DFT results

Cs2SrH4 (I4/mmm) | RPA@r2SCAN | energy of formation: -0.4 eV per atom
Ca₂FeO₂F₂ (I4/mmm, #139) | DFT-PBEsol (remark: doubtful) | volume: 12 Å³ per atom
Sr₂Cu₂CoO₂S₂ (I4/mmm, #139) | DFT-PBEsol | net moment: 0.2 μB per atom
Li₃AsSe₄ (P-43m, #215) | DFT-PBEsol | volume: 23 Å³ per atom